{"compound": "monoclinic GaSc3B2N6", "space_group": "Cm", "method": "GGA-PBE", "me* [m_0]": 1.55}
{"compound": "monoclinic As2Te3", "method": "PBE+D3(BJ)", "remark": "doubtful", "me* [m_0]": 0.13, "measured": "electron mass = 0.36 m_e (300 K)"}
{"compound": "Hg3B2O6", "space_group": "R-3c", "system": "sheet, 2 layers", "method": "PBE+D3(BJ)", "me* [m_0]": 0.85}